DFT results

When VNiP (P4/nmm) is calculated with GGA-PBEsol, the theoretical energy gap is 0.00 eV.

We ran r²SCAN on NaLiZnO$_{2}$ (P3m1) and found that its theoretical energy gap is 2.31 eV.

We ran HSEsol on Ba2AgP (Fm-3m) and found that its theoretical energy gap is 0.56 eV.

When Ba$_{5}$N$_{2}$F$_{4}$ (P3m1) is calculated with HSE, the theoretical energy gap is 1.68 eV.

We ran HSE on Ra$_{2}$BaAg$_{3}$P$_{3}$ (P$\bar{6}$2m) and found that its theoretical energy gap is 0.57 eV.

When Ra2TiReO6 (#5) is calculated with r2SCAN+U, the theoretical energy gap is 0.64 eV.

When LiTaIrIn (F-43m) is calculated with r²SCAN, the theoretical energy gap is 1.16 eV.

We ran an optimally tuned hybrid with spin-orbit coupling on Y3AlO6 (Cmc21) and found that its theoretical energy gap is 7.03 eV.